{"formula": "GeSc2Se2Te2", "sg": "I-4m2", "case": "[100] axis strained uniaxially by +2%", "xc": "PBEsol", "c [angstrom]": 11.42, "density [g/cm³]": 5.254, "mean nearest-neighbour distance [angstrom]": 2.767, "d_min(Ge–first shell) [angstrom]": 2.795, "longest Ge–neighbour distance in the first coordination sphere [angstrom]": 2.909, "mean strain normal to the load axis [%]": -0.213}
{"formula": "ordered Ba0.5Sr0.5ZrO3", "sg": "P4/mmm", "case": "+3% (001) biaxial strain, out-of-plane dimension fixed", "xc": "r2SCAN", "calculated minimum vertical band gap [eV]": 3.877}